{"formula": "α-quartz SiO2", "sg": "No. 154", "case": "P_Si–V_O pair, charge state 0, total spin 1/2, approximate point group C1", "xc": "r2SCAN on HSE06 geometries", "net spin on all the O atoms [electrons]": 0.29, "net spin on all the P atoms [electrons]": 0.28, "net spin on all the Si atoms [electrons]": 0.43}
{"formula": "cubic Y2O3", "sg": "No. 206", "case": "V_Y center, S = 1/2 center of charge -2 and roughly C1 symmetry, on the Y site coordinated by 6 O at 2.28 Å on average", "xc": "PBEsol on HSE06 geometries", "remark": "this charge is never the stable one", "net spin on all the O atoms [electrons]": 1.02, "net spin on all the Y atoms [electrons]": -0.02}
{"formula": "wurtzite ZnO", "sg": "No. 186", "case": "Si_Zn–V_Zn pair, net charge +2, S = 1 spin state, roughly Cs-symmetric", "xc": "r2SCAN on HSE06 geometries", "net spin on all the O atoms [electrons]": 1.83, "net spin on all the Si atoms [electrons]": 0.00, "net spin on all the Zn atoms [electrons]": 0.17}
{"formula": "anatase (TiO2)", "case": "V_O–V_Ti pair, charge state -1, total spin 1/2, point group approx. Cs", "xc": "HSE06", "remark": "this charge is never the stable one", "net spin on all the O atoms [electrons]": 1.06, "net spin on all the Ti atoms [electrons]": -0.06}
{"formula": "monoclinic ZrO2", "sg": "P21/c", "case": "interstitial Zr, charge +1, spin 1/2, about C1 symmetry", "xc": "r2SCAN on HSE06 geometries", "net spin on all the O atoms [electrons]": 0.26, "net spin on all the Zr atoms [electrons]": 0.74}